| compound | symmetry | functional | formation energy from the elements [eV per atom] |
|---|---|---|---|
| In4Ga3P7 | R3m | GGA-PBE | -0.28 |